Within HSE06 hybrid DFT, a pair made of a C dopant on an Al site and the O vacancy (CAl–VO) in corundum (alumina) (total spin moment of 0 μB in the +1 charge state and 1 μB in the 0 charge state, with a metastable structure in the 0 charge state) (remark: one charge is never the lowest (negative U)) is found to have a transition level above valence band (+1/0) of 4.79 eV and a transition level below conduction band (+1/0) of 3.32 eV.